With DFT-PBE, we obtain for La₂SI₂ (space group P-3m1) a magnetic moment of 0.00 μB/atom.